Simulation summary

According to r²SCAN, monoclinic Cs2RbKF4 [P2/m] has a distance to the next valence band of 0.01 eV.

According to r²SCAN, triclinic Sr2InReN4 [P-1] has an elastic constant (C24) of 12.4 GPa, an elastic constant (C25) of 7.8 GPa, an elastic constant (C26) of 5.0 GPa, an elastic constant (C34) of 13.2 GPa, an elastic constant (C35) of -4.5 GPa and an elastic constant (C36) of 4.6 GPa.

At the r²SCAN level, tetragonal HfGa2Al [I-4m2] shows a field gradient Vzz (Hf) of -6.16 ×10²¹ V/m², a field gradient's asymmetry (Hf) of 0.00, a quadrupole coupling size (Hf) of 502 MHz, a highest NQR line (Hf) of 108 MHz, a field gradient Vzz (Al) of -1.34 ×10²¹ V/m² and a field gradient's asymmetry (Al) of 0.00.

At the r2SCAN shifted to the HSE06 gap+SOC level, hexagonal Na3Sr3Bi2P [P-62m] shows a refractive index at 589 nm (across c) of 3.84 and a refractive index at 589 nm (along c) of 3.27.

According to r²SCAN, trigonal Ti7Ga2 [P-3m1] has an elastic constant (C11) of 175 GPa, an elastic constant (C12) of 91.4 GPa, an elastic constant (C13) of 62.3 GPa, an elastic constant (C33) of 196 GPa, an elastic constant (C44) of 55.3 GPa and an elastic constant (C14) of 17.5 GPa.

At the r2SCAN+rVV10 level, the 121Sb Mössbauer spectrum of orthorhombic BaPtSb2 [Cmcm] shows a mean isomer shift against InSb of -0.35 mm/s.

According to r2SCAN+rVV10, CsCuAm2S4 [Cmcm] has a mean Bader charge (Cs) of 0.78 e, a mean Bader charge (Cu) of 0.52 e, a mean Bader charge (Am) of 1.68 e and a mean Bader charge (S) of -1.16 e.

At the r²SCAN level, monoclinic Ti3Au4Zn2 [C2/m] shows a largest spin moment within a sphere of 0.99 μB.

At the r²SCAN level, orthorhombic Ti [Ibam] shows a states at the Fermi level of 1.00 per eV per atom.

At the r²SCAN level, tetragonal Ag2AuGa [P4/mmm] shows an interband ε2 (0.5 eV) of 34, an interband ε2 (0.75 eV) of 29, an interband ε2 (1 eV) of 28, an interband ε2 (1.25 eV) of 25, an interband ε2 (1.5 eV) of 16 and an interband ε2 (2 eV) of 9.1.

According to r²SCAN, the 119Sn Mössbauer spectrum of tetragonal Sr2NiRh4Sn3 [P-4m2] has a mean isomer shift against CaSnO3 or SnO2 of 1.74 mm/s.

At the r2SCAN+U level, triclinic Li5Cu3Ni2O10 [P-1] shows a largest spin moment within a sphere of 0.79 μB.

According to r²SCAN, Cu2(CH4N2S)(CN)2 [P21] has a r2SCAN gap without the coupling of 2.09 eV.

At the r2SCAN+U shifted to the HSE06 gap level, monoclinic Sr8Fe2Ru2O13 [C2/m] shows a refractive index at long wavelengths of 2.24, an electronic permittivity of 5.03, a refractive index at 589 nm of 2.45, a birefringence at long wavelengths of 0.248, a birefringence at 589 nm of 0.391 and an onset of direct absorption at 1 per μm of 2.71 eV.

At the r²SCAN level, hexagonal YSc3Mg3 [P63/m] shows a bulk modulus of 47 GPa.

According to r2SCAN+rVV10 shifted to the HSE06 gap, monoclinic C12H13N3O4 [Cc] has an onset of direct absorption at 1 per μm of 4.04 eV, a computed onset above band gap of 0.04 eV, an onset of direct absorption at 10 per μm of 4.56 eV, a direct absorption at 589 nm of 0.00 per μm and an efficiency of an ideal solar cell 0.5 μm thick by direct absorption of 0.0 %.